LDA (VWN) run on Fe3CoNi (space group Cmcm) finished: calculated energy gap = 0.00 eV
r²SCAN run on calcium copper nickel phosphide (CaCuNiP2) (space group I-4m2) finished: formation energy = -0.80 eV/atom
r2SCAN+rVV10 run on intermetallic Ni4Zn3Al (space group I4/mmm) finished: DOS near E_F (about ±0.2 eV) = 0.332 states/eV per atom
PET-MAD-S 1.6+D3(BJ) (machine-learned potential) run on TiHfSi2C4 (space group P3m1) finished: lowest ω_opt(Γ) (< 0 if imaginary) = 69.94 1/cm
LDA run on layered RhLiO2 finished: formation energy = -1.61 eV/atom
r²SCAN run on beryllium zinc sulfide (BeZnS2) (space group I-42d) finished: conduction-band effective mass = 0.39 m_e
r²SCAN run on rubidium potassium sodium bromide (RbK2NaBr4) (space group P2/m), +3% (001) biaxial strain, out-of-plane dimension fixed finished: total (electronic + ionic) dielectric constant = 10.2
HSEsol run on magnesium cadmium zinc oxide (MgCd3Zn2O6) (space group P3m1) finished: calculated E_g^dir = 1.307 eV
PET-OMAD-S (machine-learned potential) run on calcium silver copper silicide (CaAgCuSi2) (space group F222) finished: mean atomic volume = 17.2 A^3/atom
r²SCAN run on potassium sodium scandium selenide (KNa2Sc3Se6) (space group Cm) finished: total (electronic + ionic) dielectric constant = 15.5
PET-OMat-S (machine-learned potential) run on LiTi2C (space group R3m) finished: Hill shear modulus = 28.49 GPa, VRH-averaged elastic modulus E = 74.04 GPa, elastic tensor component C11 = 195.2 GPa, elastic tensor component C12 = 54.05 GPa, elastic tensor component C13 = 18.01 GPa, elastic tensor component C33 = 68.21 GPa
r²SCAN run on intermetallic Ta2WTi (space group Fm-3m) finished: electron-phonon coupling constant λ = 1.046, mean free path l_e of conduction electrons at 300 K = 2.329 nm